Simulation summary

zinc-blende GaAs (F-43m), Ir on Ga's site, charge +1, spin 1/2, about C3v symmetry, nucleus: As with 4 Ga at 2.45 to 2.46 Å, 6.14 Å from the atom with the most spin, mean of 3 alike; DD-PBE0 on HSE06 geometries (remark: sensitive to the k-mesh; the isotropic part lacks core polarization); ⁷⁵As isotropic hfcc: 46.6 MHz; b(⁷⁵As) (anisotropic hf term, A∥ = a + 2b): 5.38 MHz